Compound, Symmetry, Functional, Remark, Energy of mixing from ScBi3S6 and ScSb3S6 in the R-3 structure [meV/atom]
Sc2Bi3Sb3S12, "R3, rhombohedral", rev-vdW-DF2, doubtful: it includes the strain energy of another functional's geometry, 1.512